First-principles data

GGA-PBEsol predicts that the point defect V_Al^0 in Al1 Ga1 N1 P1 [Pmm2] (32-atom cell, from the pure elements) has a defect formation enthalpy ΔH_f of 3.64 eV.
PET-OMAD-S+D3(BJ) (machine-learned potential) predicts that Ga1 In1 S1 Se1 [Cm] has a shear modulus (VRH average) of 20.44 GPa and a Hill-averaged Young's modulus of 51.84 GPa.
GGA-PBEsol gives the (11-20) surface of TaSiC2 [R3m] (4.8 Å film) a work function φ of 4.54 eV.
r²SCAN predicts that Sn (tin) [Fm-3m] (remark: doubtful) has an electronic DOS in a window of about ±0.4 eV centered on the Fermi energy of 0.543 states/eV per atom.
LDA gives Al6 V1 Y1(100) [I4mm] (6.0 Å film) an electronic DOS in a window of about ±0.2 eV centered on the Fermi energy of 0.710 states/eV per atom.
LDA gives the point defect V_Ti^0 in normal spinel magnesium orthotitanate [Fd-3m] (28-atom cell) a total spin moment m_s of the cell of 4 Bohr magnetons and a maximum atom-resolved spin moment of 0.818 Bohr magnetons.
r²SCAN gives Al (aluminum) an electronic DOS in a window of about ±0.4 eV centered on the Fermi energy of 0.384 states/eV per atom.
GGA-PBEsol gives Sn substituting for Si in orthorhombic TiNiSi [Pnma] (1 in 8) an electronic DOS in a window of about ±0.4 eV centered on the Fermi energy of 0.570 states/eV per atom.
r²SCAN gives B2SbP [P-4m2] an atomic volume of 14.6 A^3/atom.
HSE predicts that the point defect Si_Ge^0 in As4 Ge1 Si1 Zn2 [I-4] (40-atom cell) has a calculated maximum bandgap in the neighbourhood of the Fermi energy of 1.639 eV and a calculated HOMO-LUMO energy gap ΔE_HL of 1.639 eV.
LDA gives the (11-20) surface of Al3BAs4 [R3m] (3.8 Å film) a calculated minimum direct band gap of 1.642 eV.
As measured, bulk InN (zincblende, F-43m) has a band gap of 0.61 eV (direct). PBE+D4 predicts that the (110) surface of InN [F-43m] (10.7 Å film) has a calculated E_gap of 0.40 eV.
GGA-PBE gives Au3 Cd1 [Pm-3m] (remark: doubtful) a mean Fermi velocity ⟨v_F⟩ of 11.23 10⁵ m/s.
GGA-PBE predicts that cubic spinel cadmium indate has a conduction-band effective mass of 0.15 m₀.
HSE06@PBE gives α-LiSiNO(100) (5.2 Å film) a calculated minimum direct band gap of 4.808 eV.
GGA-PBEsol gives the point defect P_i^0 in Mo1 Nb1 P3 Ta1 [P3m1] (under +1% of biaxial strain in the (0001) plane, 24-atom cell, from the pure elements) a defect formation enthalpy ΔH_f of 3.83 eV.